DFT results

Compound, Symmetry, Case, Functional, Emission width at 300 K (hole capture at charge -1) [eV]
magnesium zinc selenide (MgZnSe2), P-4m2, "point defect Pd_Zn, ordered alloy", HSE06, 0.32